DFT results

The neutral V_{Ti} defect in Ti2HfSi3C6 (P31m) (36-atom cell) was studied in r2SCAN meta-GGA, where its net μ_spin per cell equals 2.003 Bohr magnetons and its maximum local spin moment equals 0.301 Bohr magnetons. Within DFT-LDA, the neutral V_{Ga} defect in GaInS3 (R3c) (30-atom cell) (remark: doubtful) is found to have a net μ_spin per cell of 0.016 Bohr magnetons and a maximum local spin moment of 0.003 Bohr magnetons. Within revPBE, Br substituting for Se (next to 3 Bi) in a sheet of Bi3SbSe3Te3 (1 in 6) (remark: doubtful) is found to have a net μ_spin per cell of 0.333 Bohr magnetons and a maximum local spin moment of 0.037 Bohr magnetons. Within DFT (PBE), Zn at the B position (site 4 of 6) in B2NP (Cm, no. 8) (5.56% Zn) (remark: doubtful) is found to have a net μ_spin per cell of 0.332 Bohr magnetons and a maximum local spin moment of 0.070 Bohr magnetons.